First-principles data

compound	system	theory	remark	result
isolated slab with 8 metal-atom layers built from bulk P21/c HfO$_{2}$ in the (001) orientation	2 O replaced by 2 F apiece on each surface per 26 Å² cell	r2SCAN+rVV10	not checked against measurements	surface relaxation of the metal-layer spacing d_1,2 compared with the bulk crystal (first layer outermost, mean of both surfaces) 1.4 %; surface relaxation of the metal-layer spacing d_2,3 compared with the bulk crystal (first layer outermost, mean of both surfaces) 0.0 %; surface relaxation of the metal-layer spacing d_3,4 compared with the bulk crystal (first layer outermost, mean of both surfaces) 0.0 %; surface relaxation of the metal-layer spacing d_4,5 compared with the bulk crystal (first layer outermost, mean of both surfaces) 0.0 %
free-standing (001) slab of polar orthorhombic (Pca21) Hf$_{0.5}$Zr$_{0.5}$O$_{2}$ with 3 cation layers	polar axis c, Hf and Zr in alternate planes, 1×2 cell, with 1 × (O²⁻ added on the positive face and O²⁻ taken off on the negative face) per 53 Å² cell, faces named by its polarization as cut	r2SCAN+rVV10	not checked against measurements; the film left that phase as it relaxed, and what it became depends on the search	interlayer relaxation between cation layers 1 and 2 relative to the bulk (numbered from the positive polar surface) 2.6 %; interlayer relaxation between cation layers 2 and 3 relative to the bulk (numbered from the positive polar surface) 6.8 %
free-standing (010) slab of polar orthorhombic (Pca21) ZrO$_{2}$ with 6 cation layers	peroxide-type oxygen adsorption on both sides, 2 O per side per 27 Å² cell, polar c-axis	r2SCAN+rVV10	not checked against measurements	surface relaxation of the metal-layer spacing d_1,2 compared with the bulk crystal (first layer outermost, mean of both surfaces) 0.3 %; surface relaxation of the metal-layer spacing d_2,3 compared with the bulk crystal (first layer outermost, mean of both surfaces) 0.0 %; surface relaxation of the metal-layer spacing d_3,4 compared with the bulk crystal (first layer outermost, mean of both surfaces) -0.1 %